First-principles data

## rutile TiO2 (space group P42/mnm), Mg_Ti-V_O complex, charge -1, spin 1/2, about C1 symmetry, nucleus: Ti with 6 O at 1.97 to 2.05 Å, with the most spin
DD-PBE0 on HSE06 geometries results
remark: hardly checked against measurements for such a metal; the orbital term is left out, and may be large
dipolar hyperfine constant T for ⁴⁷Ti (A∥ = a_iso + 2T): 11.1 MHz